Calculated properties

La2FeSnO6 (space group R-3) by r2SCAN+U => modulus of the Fe atomic spin moment with SO coupling 3.48 μ_B
Sc$_3$Zr$_3$FeTe$_2$ (scandium zirconium iron telluride) (space group P$\bar{6}$2m, no. 189) by r²SCAN => modulus of the Fe atomic spin moment with SO coupling 1.96 μ_B